First-principles data

With LDA, we obtain for a (111) slab of MgAg3 (~7 Å thick, outermost Mg replaced by Ti) a vacuum work function of 4.43 eV.
Calculations on a (001)-oriented surface of S-phase MgCuAl2 (14.1 Å thick layer) with r²SCAN+rVV10 yield a vacuum work function of 4.40 eV.